Q: What does DFT (PBEsol) give for Ta5Sn (Cmmm)?
A: The lowest optical phonon frequency at Γ (imaginary shown as negative) is 65.26 cm^-1.